Simulation summary

compound; symmetry; case; theory; remark; result
LaIr5; P6/mmm; -; PET-OMat-S (machine-learned potential); -; formation energy -0.3 eV/atom
ZnCdMg₂O₄; P4/mmm; biaxial ε∥ = -3%, (001) plane; PBEsol; -; "lattice constant a 4.268 Å; lattice constant c 4.531 Å; density 5.841 g/cm³; mean distance to the nearest neighbour 2.134 Å; shortest distance from Mg to its first shell of neighbours 2.134 Å; longest distance from Mg to its first shell of neighbours 2.266 Å"
ordered Mg₀.₅Zn₀.₅Te; R3m; -; HSE06@PBE; -; calculated band gap 2.2 eV
Hg₂YKCl₈; Cm; -; PBE; -; calculated band gap 2.1 eV
Ba3Nb2SnO9; Cmmm; -; r²SCAN; -; density of states within about 0.4 eV of the Fermi level 0.227 states/eV per atom
RuNi; R-3m; -; revTPSS; doubtful: it includes the strain energy of another functional's geometry; energy relative to the P3m1 structure 8.29 meV/atom
AlNO₄; P3₂21; -; PBEsol; -; mean electron effective mass 0.55 m_e
ordered Zr₀.₅Hf₀.₅N; Pmmn; -0.75% strain applied along the [010] axis; PBE; -; "density of states within about 0.2 eV of the Fermi level 0.267 states/eV per atom; energy relative to the unstrained cell 1.062 meV/atom; uniaxial stress, positive in tension -3.713 GPa"